Computed values

compound; system; functional; remark; molecular adsorption energy (negative if bound) [eV]
clean Cu(111); "H2O adsorbed on a full inhibitor layer of acetylacetone (enol) (bound by Hacac → C5H7O2* + ½ H2; 2.7 per nm²), 1.48 nm² surface unit cell"; r²SCAN+rVV10; "this method missed its lab check on layers' densities and losses; includes a rearrangement of the surface"; -0.76
amorphous Si3N4 with 4.3 NH2 and 4.3 NH per nm²; "MoCl5 adsorbed on a full inhibitor layer of methanesulfonic acid (bound by MeSO3H + NH2* → CH3SO3* + NH3; 3.4 per nm²), less one molecule per cell,, 1.16 nm² cell"; r²SCAN+rVV10; "not checked against measurements; one patch of a glass that a learned potential made; the slab has a lower form"; -1.10
methylated amorphous SiO2 (a model of SiOCH), with 2.8 Si-CH3 and 1.4 OH per nm²; dicarbonyl(cyclopentadienyl)(ethyl)ruthenium adsorbed, 1.45 nm² cell; optB88-vdW//r²SCAN+rVV10; "not checked against measurements; one patch of a glass that a learned potential made; the slab may have a lower form"; -0.99
clean Ru(0001); "tricarbonyl(trimethylenemethane)ruthenium adsorbed on a full inhibitor layer of pentanenitrile (bound by BuCN → C5H8N* + ½ H2; 2.5 per nm²), less one molecule per cell,, 1.57 nm² surface unit cell"; r²SCAN+rVV10; not checked against measurements; -3.35